Compound  System  Functional  Remark  Result
H at an interstitial site in amorphous In-W oxide (In:W = 14:1 at. ratio)  156-atom supercell, sample 3, EF at the CBM, referenced to ½H2  r2SCAN meta-GGA  a learned potential made the glass; not checked against measurements; the trap may ionise in a larger cell  minimum E_form over sites (q = -1, hydroxyl next to 2 trapped electrons) 0.53 eV
interstitial H in amorphous In-W-Zn-O with an In:W:Zn atomic ratio of 3:1:2  155-atom supercell, sample 3, EF at the CBM, referenced to ½H2  r2SCAN meta-GGA  a learned potential made the glass; not checked against measurements  formation energy of the energetically most favourable site, charge +1 -0.97 eV; formation energy at the most stable site in charge state -1 (hydride only at charge -1) 0.33 eV